## Ca₄HgO₅ [I4/m]
LAK results
cell volume per atom: 14.4 Å^3/atom

## BaPt₄Cd [F4̄3m]
PET-MAD-S 1.6 (machine-learned potential) results
cell volume per atom: 19.5 Å^3/atom